Crystal	Case	Theory	Remark	Result
Cl interstitial at the TiSi(101)/Si(001) interface	1.69×10¹⁴ per cm²	r2SCAN meta-GGA	another sort of site lies lower; a lone dopant may differ; an idealized interface; this method failed its lab check	energy relative to the main interface site (as an interstitial, in the interior of Si) 1.35 eV; energy relative to the main interface site (as an interstitial, in the interface) 0.00 eV; energy relative to the main interface site (in place of Si, in the first atomic layer of TiSi) -1.27 eV; energy relative to the main interface site (as an interstitial, in the interior of TiSi) 2.34 eV; energy relative to the main interface site (in place of Si, in the interior of TiSi) 0.24 eV
I4/m Nb5Se4(110) on P4/nbm BaAl2Te4(100)	-	r2SCAN+rVV10	-	shortest distance across 2.97 Å; interface dipole -0.09 eV
thallium replacing germanium or silicon at the interface between the Ge layer and the Si0.25Ge0.75(001) substrate	1.59×10¹⁴ per cm²	r2SCAN meta-GGA	the alloy is an ordered stand-in	segregation energy (from the interior of Si0.25Ge0.75) -0.10 eV; segregation energy (from the interior of Ge) 0.01 eV; partition energy (inside Ge less inside Si0.25Ge0.75) -0.11 eV
F-43m BeTe(110)/Fd-3m ZnGa2O4(110) interface	-	r2SCAN+rVV10	-	work of separation 1.91 J/m²; shortest distance across 1.49 Å; interface dipole 0.03 eV
Pmc2_1 ScAlN2(100) [wurtzite (11-20)]/Cmcm Ta3N5(001) interface	-	r2SCAN+rVV10	-	work of separation 2.49 J/m²; shortest distance across 1.92 Å; interface dipole -0.99 eV
Cl as an interstitial at the interface of Al(001) on Si(001)	1.69×10¹⁴ per cm²	HSE06 hybrid DFT	the contact is strongly strained; a lone dopant may differ; an idealized interface; the same calculation in r2SCAN failed its lab check	partition energy (inside Al less inside Si) -1.32 eV
C2/c Li3TaO4(001) on a F-43m NbRuSb(100) substrate	-	r2SCAN+rVV10 with HSE06 band edges	-	valence offset (film less substrate) -2.84 eV; conduction offset (film less substrate) 2.32 eV
interface of Al0.875Ga0.125As0.0625Sb0.9375 with Zn0.5Mg0.5S0.25Te0.75, (110) orientation, at the in-plane lattice constant of GaSb	-	HSE06+SOC	-	hole barrier from the first layer into the second 1.030 eV; calculated first layer's gap 1.441 eV; calculated second layer's gap 2.258 eV